Calculated properties

At the DFT-HSE06 level, ScAg3As2O8 in C2/m (at 4 GPa) (remark: without LO-TO splitting) shows a highest zone-center phonon frequency of 892 cm-1.
According to DFT-PBEsol, Ba$_6$HfO$_8$ in #225 (pressure: 2 GPa) (remark: without LO-TO splitting) has a highest zone-center phonon frequency of 556 cm-1.
At the DFT-PBEsol level, RbMgSbI$_6$ in #149 (pressure: 2 GPa) (remark: without LO-TO splitting) shows a highest zone-center phonon frequency of 238 cm-1.
According to DFT-r2SCAN, L10 iron platinum (pressure: 12 GPa) (remark: without LO-TO splitting) has a highest zone-center phonon frequency of 269 cm-1.
According to DFT-r2SCAN, LaAuO$_2$ in #166 ((0001)-plane biaxial strain: +1.5%) (remark: without LO-TO splitting) has a highest zone-center phonon frequency of 635 cm-1.
According to DFT-r2SCAN, Sr$_4$NiPtCu$_2$P$_4$ in #44 ((001)-plane biaxial strain: -2%) (remark: without LO-TO splitting) has a highest zone-center phonon frequency of 337 cm-1.
According to DFT-PBEsol, Mg$_4$Co in #87 (remark: without LO-TO splitting) has a highest zone-center phonon frequency of 297 cm-1.
According to DFT-PBEsol, Cu2NiSiS4 in I-42m (remark: not the ground state; without LO-TO splitting) has a highest zone-center phonon frequency of 468 cm-1.
At the DFT-PBEsol level, Cs$_2$Al$_2$As$_2$S in #12 (pressure: 4 GPa) (remark: without LO-TO splitting) shows a highest zone-center phonon frequency of 460 cm-1.
According to Stillinger-Weber (force field), CdZn3Se2Te2 in Pm (-1.2% biaxial strain in the (010) plane) (remark: without LO-TO splitting) has a highest zone-center phonon frequency of 309 cm-1.
At the DFT-HSE06 level, L21 TaCo$_2$Ga ((001)-plane biaxial strain: -2.4%) (remark: without LO-TO splitting) shows a highest zone-center phonon frequency of 256 cm-1.
At the DFT-HSE06 level, Ti$_2$AgB$_2$ in #65 (remark: without LO-TO splitting) shows a highest zone-center phonon frequency of 894 cm-1.
According to DFT-r2SCAN, CaAuSb in #186 (remark: without LO-TO splitting) has a highest zone-center phonon frequency of 211 cm-1.
According to PET-MAD-S 1.6 (machine-learned potential), cooperite (platinum monosulfide) (remark: without LO-TO splitting) has a highest zone-center phonon frequency of 478 cm-1.
According to DFT-PBEsol, MoP$_2$ (molybdenum diphosphide) in #36 (-1% uniaxial deformation along [100]) (remark: without LO-TO splitting) has a highest zone-center phonon frequency of 529 cm-1.
According to DFT-PBEsol, Zr$_6$PtSb$_2$ in #189 (remark: without LO-TO splitting) has a highest zone-center phonon frequency of 225 cm-1.